In0.6875Ga0.3125As/In0.1875Al0.8125As0.625Sb0.375 on In0.75Al0.25As(001) by HSE06+SOC → Ec(In0.1875Al0.8125As0.625Sb0.375) - Ec(In0.6875Ga0.3125As) 1.12 eV, Ev(In0.6875Ga0.3125As) - Ev(In0.1875Al0.8125As0.625Sb0.375) 0.0174 eV, calculated Eg(In0.6875Ga0.3125As) 0.405 eV, calculated Eg(In0.1875Al0.8125As0.625Sb0.375) 1.54 eV
tetragonal molybdenum gallium nitride Mo4Ga2N (P4/mmm, No. 123) by DFT-r2SCAN → V/N 13.9 Å3/atom
MoSSe monolayer (Se side down)/NbN(100) interface by r2SCAN+rVV10 → unrelaxed separation energy per unit area 0.931 J m⁻², interlayer distance 2.88 Å, contact work function 3.19 eV, vacuum level shift on adding the 2D layer 1.54 eV
trigonal NiTe2(0001)/tetragonal SnO2(110), lattice match 2 by r2SCAN+rVV10 → shortest interfacial contact distance 2.14 Å, dipole-induced potential shift at the interface -1.27 eV